Simulation summary

Calculations on Ba$_{3}$SrTaNbSe$_{9}$ [P3m1] with HSE06 yield an atomic volume of 31.4 Å³/atom.

Calculations on CsKMgSe$_{2}$ [I$\bar{4}$m2] with vdW-DF3-opt2 yield an atomic volume of 33.6 Å³/atom.